First-principles data

We ran transition-state theory on ωB97M-V//r2SCAN+rVV10 on the reaction O-[C3H9Si]* + RuCp2 → O-Ru(C5H5)* + [C3H9Si]C5H5 (RuCp2 = bis(cyclopentadienyl)ruthenium) at a full inhibitor layer of (dimethylamino)trimethylsilane (bound by SiMe3(NMe2) + H* → SiC3H9* + C2H7N; 0.7 per nm²) on methyl-terminated amorphous SiO₂ with residual OH (2.8 Si-CH₃ and 1.4 OH per nm²), a model of SiOCH (in-plane cell area 1.45 nm², pressure of the gas 10 Pa) (remark: not checked against measurements; a higher saddle may lie on the way; from a constrained structure, not a true saddle; one patch of a glass that a learned potential made; the slab may have a lower form; with estimated vibrations) and found that its log10 of the rate constant of the reaction from the adsorbed state in s⁻¹ (250 °C) is -22.8.